Computed values

Formula, Space group, Case, Theory, Remark, A_iso(¹⁸³W) [MHz]
HfZrO4, Pc, "Al on Zr's site next to W on Hf's site, polar orthorhombic phase, Hf and Zr in alternate (001) planes, charge -3, spin 1, about C1 symmetry, nucleus: W with 6 O at 2.09 to 2.26 Å and 1 Zr at 2.77 Å, part of the defect and with the most spin", DD-PBE0 on HSE06 geometries, "transition-metal guests' couplings missed their lab check; much of the isotropic part may be the PAW potential's error; the PAW potential made test molecules' isotropic parts too large; the orbital term is left out, and may be large; the isotropic part lacks core polarization", -187
IGZO (InGaZnO4), "P2/m, No. 10", "indium-site tungsten (W(In)), Ga and Zn ordered in rows, charge +1, spin 1, on the In site with 6 O at a mean 2.19 Å, about C2h symmetry, nucleus: W with 6 O at 2.02 to 2.13 Å, part of the defect and with the most spin", PBEsol on HSE06 geometries, "transition-metal guests' couplings missed their lab check; sensitive to the k-mesh; much of the isotropic part may be the PAW potential's error; the PAW potential made test molecules' isotropic parts too large; rough, as it's sensitive to the k-mesh; the orbital term is left out, and may be large; the isotropic part lacks core polarization", -21.6